Simulation summary

* otherwise H-covered Si(001)-2×1, with its top layer of Ge, band of the symmetric Ge-B stretch of BH2 bonded to two Ge (one mode per cell) at the reacting site after the step B2H6(g) → BH3* + BH3(g) (at the two atoms of one dimer (bare Ge and bare Ge)), simulation cell of 2.4 nm²: DFT (PBEsol) (remark: the product may have lower forms) harmonic normal-mode frequency 462 cm⁻¹
* OH-terminated amorphous SiO₂ (4.1 OH nm⁻²), band of the skeletal bend at Si bonded to C and three O (mixed with the antisymmetric Si-O stretch of O bonded to C and Si; one mode per cell) at the reacting site after the step O-H* + Si(nPr)(OMe)3 → O-Si(nPr)(OMe)2* + MeOH, simulation cell of 1.5 nm²: r2SCAN+rVV10 (remark: such values missed their lab check in r2SCAN+rVV10; one small patch, and a learned potential made the glass; the product may have lower forms) harmonic normal-mode frequency 833 cm⁻¹